compound	symmetry	system	functional	remark	result
beta-Si3N4	-	palladium incorporated on the silicon sublattice (Pd_Si), μ_tot(q = -2) = 2 μB, μ_tot(q = -3) = 1 μB	HISS	such values missed their lab check	vertical emission energy for recombination of a conduction band electron with the defect in charge state -2 1.15 eV; vertical photoionisation energy for electron release from charge state -3 2.93 eV; vertical transition energy for radiative hole capture, initial charge state -3 3.70 eV; vertical photoionization energy for hole emission from charge state -2 5.48 eV
AlRh	Pm-3m	freestanding 1.89 nm (110) film, 9 ML, T = 300 K, I ∥ [1-10]	PBEsol on rescaled r2SCAN geometries	not checked against measurements	ballistic Landauer conductance per unit width at μ − E_F = -0.2 eV 8.60 G₀/nm; ballistic Landauer conductance per unit width at μ − E_F = -0.1 eV 7.86 G₀/nm; ballistic Landauer conductance per unit width at μ − E_F = +0.1 eV 9.05 G₀/nm; ballistic Landauer conductance per unit width at μ − E_F = +0.2 eV 10.8 G₀/nm